1. SnNi₂Pu₂ [P4/mbm]: DFT (r2SCAN) electronic density of states at the Fermi level N(EF) 1.31 per eV per atom
2. RuLaSi₃ [I4mm]: DFT (r2SCAN) electronic density of states at the Fermi level N(EF) 0.37 per eV per atom
3. Au₄LaGe₂ [P4₂/mnm]: DFT (r2SCAN) electronic density of states at the Fermi level N(EF) 0.39 per eV per atom
4. Sn3TeS2 [Immm]: r2SCAN+rVV10 electronic density of states at the Fermi level N(EF) 0.030 per eV per atom